Within PBE, TbDyO<sub>2</sub>Cl<sub>2</sub> in Pmma is found to have an average volume per atom of 17.3 Å^3/atom.
TiBr<sub>2</sub>F in P4<sub>2</sub>/mmc was studied in HSE06, where its calculated band gap equals 2.46 eV.